ordered MoS0.5Se1.5 in P3m1, No. 156, biaxial ε_∥ = +3%, (0001) plane / r2SCAN+D3(BJ) / lowest zone-centre optic mode frequency (negative when imaginary): 26.19 cm^-1
Fe2Cr3O12 in P21/c, No. 14, cell parameters taken from Fe2Se3O12 / r2SCAN / lowest zone-centre optic mode frequency (negative when imaginary): 55.60 cm^-1
Cd6S2SeTe3 in Cm, No. 8 / AM05 / lowest zone-centre optic mode frequency (negative when imaginary): 28.94 cm^-1
ordered Mg0.6Hg0.4S0.8Se0.2 in I-4m2, No. 119 / PET-OMat-S (machine-learned potential) / lowest zone-centre optic mode frequency (negative when imaginary): 17.14 cm^-1
ordered Cs0.5K0.5CaBi in P4mm, No. 99 / PET-OMat-S (machine-learned potential) / lowest zone-centre optic mode frequency (negative when imaginary): 41.19 cm^-1
PtAu4Mg4 in I4/mmm, No. 139 / EAM (force field) (remark: doubtful: it relaxed to a cell whose proportions differ from the given one's by over 8%) / lowest zone-centre optic mode frequency (negative when imaginary): 25.98 cm^-1
Au2Ag4Sn3 in P-1, No. 2 / PET-OMAD-S (machine-learned potential) / lowest zone-centre optic mode frequency (negative when imaginary): 33.85 cm^-1
HfAlCN in P3m1, No. 156 / MACE-MPA-0 (machine-learned potential) / lowest zone-centre optic mode frequency (negative when imaginary): -153.1 cm^-1